DFT results

Ag2Bi2NpS6 (space group C2/m); r2SCAN+rVV10; energy above the convex hull 22 meV/atom; cohesion energy 3.89 eV/atom; crystallographic density Dx 6.84 g/cc; E_form (SOC) -0.659 eV/atom
NaCa2HgF8 (space group Pmmm); r2SCAN meta-GGA; energy above the convex hull 68 meV/atom; cohesion energy 4.07 eV/atom; crystallographic density Dx 4.66 g/cc; E_form (SOC) -3.011 eV/atom